DFT results

cubic SrF2 (Fm-3m) | r2SCAN meta-GGA | Sr–F nearest-neighbor distance 2.51 angstrom
Eu2Tc2O7 (Fd-3m) | r2SCAN meta-GGA | Tc–O nearest-neighbor distance 2.00 angstrom | Eu–O nearest-neighbor distance 2.24 angstrom
Cs2TlRh3F12 (R-3m, no. 166) | r2SCAN meta-GGA | Rh–F nearest-neighbor distance 1.96 angstrom | Tl–F nearest-neighbor distance 2.76 angstrom | Cs–F nearest-neighbor distance 2.93 angstrom
Ni2In-type calcium difluoride | r2SCAN meta-GGA | Ca–F nearest-neighbor distance 2.23 angstrom
Li3Ce2NpS6 (C2/m, no. 12) | r2SCAN meta-GGA | Li–S nearest-neighbor distance 2.75 angstrom | Np–S nearest-neighbor distance 2.81 angstrom | Ce–S nearest-neighbor distance 2.85 angstrom
MnPd6Te (P4/mmm, no. 123) | r2SCAN meta-GGA | Mn–Pd nearest-neighbor distance 2.77 angstrom | Pd–Pd nearest-neighbor distance 2.77 angstrom | Pd–Te nearest-neighbor distance 2.81 angstrom
LaZrAu2Ga2 (P-6m2, no. 187) | r2SCAN meta-GGA | Au–Ga nearest-neighbor distance 2.58 angstrom | Zr–Ga nearest-neighbor distance 2.96 angstrom | La–Au nearest-neighbor distance 3.34 angstrom
Ni(O2)Cl (P-1, no. 2) | r²SCAN+U+rVV10 | O–O nearest-neighbor distance 1.31 angstrom | Ni–O nearest-neighbor distance 1.96 angstrom | Ni–Cl nearest-neighbor distance 2.38 angstrom